Computed values

Crystal	Symmetry	Functional	Result
hexagonal Sc2Y	P6/mmm	OFR2	heat of formation 0.1 eV/atom
rhombohedral Cd3Zn2S3Se2	R3m	Stillinger-Weber (force field)	mean atomic volume 24 Å³ per atom